Simulation summary

[GFN1-xTB (tight binding)] WMo3S8 (P-6m2): CBM effective mass = 0.89 m_0
[rSCAN] beta-Si3N4 (P63/m): CBM effective mass = 0.49 m_0; vs measured: Si3N4 (amorphous): electron mass 0.5 m_e (film, approximate value)